Simulation summary

Ru3Zr on a-Al2O3 was studied in r²SCAN (remark: a learned potential made the glass; this method failed a lab check: effective work function on HfO₂), where its effective work function equals 4.189 eV. Within r²SCAN, O as an interstitial at the interface of CoSi2(111) on Si(111), type A (1.95×10¹⁴ per cm²) (remark: the contact is strongly strained; a lone dopant may differ; an idealized interface; this method failed its lab check) is found to have a segregation energy (from the interior of Si) of -0.25 eV, a segregation energy (from the interior of CoSi2) of -1.58 eV and a partition energy (inside CoSi2 less inside Si) of 1.33 eV. monolayer h-BN on 1T-TaS2 was studied in r²SCAN+rVV10 with HSE06 band edges, where its electron barrier equals 4.132 eV and its hole barrier equals 1.489 eV. an Ag (001)/ilmenite-structured MgTiO3 (0001) stack was studied in r²SCAN+rVV10, where its spacing equals 2.25 Å. Within r²SCAN+rVV10, C2/m AlNbO4(110) on Pm-3m LaAlO3(110) is found to have a work of separation of 2.07 J/m², a shortest distance across of 1.86 Å and an interface dipole of 0.62 eV. Within r²SCAN+rVV10 with HSE06 band edges, the MoO3 (100)/Na3OCl (110) heterojunction is found to have a valence offset (film less substrate) of -2.19 eV and a conduction offset (film less substrate) of -2.65 eV. Fm-3m Pt(100) on F-43m SiC(100) was studied in r²SCAN+rVV10 with HSE06 band edges (remark: this method failed a lab check: a barrier's change between two metals on one substrate), where its electron barrier equals 0.58 eV and its hole barrier equals 1.65 eV. Experiment gives Pt on SiC (4H) a Schottky barrier for electrons of 1.39 eV ((0001) face, 300 K, n-type, Si face, I-V). the Sb2S3 (100)/PrOBr (001) heterojunction was studied in r²SCAN+rVV10 with HSE06 band edges (remark: 4f levels left out), where its valence offset (film less substrate) equals 1.91 eV and its conduction offset (film less substrate) equals -1.69 eV. Within r²SCAN+rVV10 with HSE06 band edges, Pt2Ge3 (100) on top of Tl2O (0001) (remark: this method failed a lab check: a barrier's change between two metals on one substrate) is found to have an electron barrier of -0.25 eV and a hole barrier of 1.21 eV. Within r²SCAN+rVV10 with HSE06 band edges, Pa-3 MgSe2(100) on P4/nmm SrTiN2(001) is found to have a valence offset (film less substrate) of -0.27 eV and a conduction offset (film less substrate) of 0.48 eV. Within r²SCAN, the GaAs (001)–NiGa interface is found to have an interface energy of 0.98 J/m². Within HSE06 + spin-orbit coupling, the InxGa1−xP (x = 0.75)/In0.6875Al0.3125As0.5P0.5 heterojunction, strained to InP (001) is found to have an electron barrier from the first layer into the second of 0.142 eV, a hole barrier from the first layer into the second of -0.027 eV, a calculated first layer's gap of 1.337 eV and a calculated second layer's gap of 1.453 eV.